Simulation summary

## Sc6MnGa5 (Immm), (001) facet, 13.9 Å film
hybrid DFT (HSE06) results
remark: doubtful: it includes the strain energy of another functional's geometry
surface energy γ: 1.3 J m-2